compound  case  theory  remark  result
sinoite (Si2N2O)  N-on-O antisite defect neighboring C replacing N (NO–CN), charge +2, atom: C with 1 N at 1.34 Å and 2 Si at 1.80 to 1.92 Å, part of the defect  r2SCAN meta-GGA  -  net Bader charge on C in the ground state -0.57 e
W(CO)6 on Si-CH3-terminated α-cristobalite SiO2(101) (4.9 Si-CH3 per nm²)  molecular adsorption, coverage 0.61 nm⁻²  rev-vdW-DF2//r2SCAN+rVV10  not checked against measurements  Ead (negative values indicate attraction to the surface) -0.29 eV
a shorted capacitor of polar (Pca21) Hf0.5Zr0.5O2 (001) between RuAl(110) electrodes  8 cation planes thick, ordered alloy, CsCl-type RuAl strained to fit the film, abrupt single-domain model, polarization counted from cubic fluorite, with 1/2 O removed and 1/2 F added for each outermost cation at its top interface  r2SCAN+rVV10  not checked against measurements; such voltages were far off in lab checks, mostly with the wrong sign  built-in voltage (ΦBn,top − ΦBn,bottom)/q at D = 0 0.18 V
CH2OH adsorbed on Rh(211) precovered with 1.7 hfac per nm²  1.78 nm² cell, hfac: hexafluoroacetylacetonate  optB88-vdW//rev-vdW-DF2  the same calculation in rev-vdW-DF2 missed its lab check on clean surfaces; the layer has a lower arrangement that the search missed; the search may have missed a lower arrangement of the layer; the clean surface's cell may differ in width  coverage-induced change in adsorption energy from the clean surface (positive if weaker) -0.19 eV